Simulation summary

Ge₂S₃Te, two-dimensional (2D) nanosheet, +1.6% biaxial strain in its plane
functional: PBEsol
remark: doubtful
energy relative to the unstrained cell: 5.168 meV/atom

D022 VNi₃
functional: r2SCAN
density of states within about 0.2 eV of the Fermi level: 0.610 states/eV per atom
mean Fermi velocity: 2.922 10⁵ m/s

MnCuCo4Sn2 (P4/mmm), +1.5% biaxial strain in the (001) plane, other dimensions held
functional: HISS
remark: doubtful: it relaxed to a cell whose proportions differ from the given one's by over 8%
calculated band gap: 0.00 eV

Mg₂Pd₆B (Fm-3m)
functional: HSE06
density of states within about 0.2 eV of the Fermi level: 0.173 states/eV per atom

AlInBi₄Se₈ (P2/m)
functional: PBEsol
remark: doubtful: it relaxed to a cell whose proportions differ from the given one's by over 8%
volume: 25.9 Å³/atom

Mo2Si (P-31m), +0.75% biaxial strain in the (0001) plane
functional: r2SCAN
density of states within about 0.2 eV of the Fermi level: 0.429 states/eV per atom
energy relative to the unstrained cell: 0.966 meV/atom
mean in-plane stress, positive in tension: 1.287 GPa

Hf₂Nb₅ (I4/mmm)
functional: SevenNet-0 (machine-learned potential)
elastic constant C11: 168.6 GPa
elastic constant C12: 123.7 GPa
elastic constant C13: 114.8 GPa
elastic constant C33: 123.9 GPa
elastic constant C44: -6.22 GPa

Sn₄Se₃Te, two-dimensional (2D) nanosheet, on the lattice of Ge4Se3Te
functional: HSE06
remark: doubtful: the cells may differ in a second way, such as a distortion that only some of them made, so their differences needn't come from the stated change
electron affinity: 3.20 eV